Computed values

* Sc₂Nb₃Si₃(011) surface (space group Cmcm): r²SCAN work function 3.82 eV
* Ge₂AsS₂(101̄) surface (space group C2/m): r²SCAN+D4 (remark: perhaps lowered by a distortion) surface energy 0.25 J/m²
* Tb₂HfAl₉ (space group P4/mmm): r²SCAN (remark: 4f moments left out) net magnetic moment μ 0.00 μB per atom
* AlZr₆N₃(301̄) surface (space group P2₁/m): r²SCAN surface energy 1.66 J/m²
* Sc₆IrSb₂(101̄0) surface (space group P6̄2m): RPBE E_ad of O using RPBE -3.593 eV
* Ga₇AlO₁₂ (space group P1̄): r²SCAN formation energy -2.24 eV atom⁻¹
* Zn₂HfO₄ (space group C2/m): r²SCAN (remark: without LO-TO splitting) top zone-centre optical mode 737 cm-1
* MgCd₂Te₂S (space group Imm2): r²SCAN+rVV10 average volume per atom 30.3 Å^3/atom
* K₂₄Ag₇MgF₄₈ (space group P1̄): r²SCAN formation energy -2.43 eV atom⁻¹
* 10H-zinc sulfide: DD-RSH-CAM with spin-orbit coupling theoretical bandgap 4.06 eV [measured: ZnS (sphalerite, F-43m): band gap = 3.6 eV]
* MnFe₄Ga(012̄) surface (space group P1̄): r²SCAN surface energy 2.15 J/m²
* Nb₇Te₆ (space group P1̄): r²SCAN mass per unit volume 7.59 g/cm^3, energy relative to competing phases 1 meV atom⁻¹, energy of cohesion 4.99 eV atom⁻¹, density of states at the Fermi level 0.44 per eV per atom
* SrZnAsF (space group P4/nmm): HSE06 with spin-orbit coupling where it matters, averaged at 300 K, over all directions avg. m_h* at the HSE06 level 0.53 m₀
* YZr₃N₄ (space group Pm3̄m), interstitial boron: r²SCAN (remark: with one N atom pushed out of its site) relaxation volume Ω_rel of an interstitial boron atom 15.5 Å³
* ZrCoBi (space group F-43m), (210) surface, no spin: r²SCAN surface energy 1.75 J/m²
* BiCrO3 (space group C2/c): r²SCAN+rVV10 net magnetic moment μ 0.00 μB per atom [measured: saturation moment per atom = 0.01 μB (in a saturating field, approximate weak net moment of antiferromagnet, below 120 K)]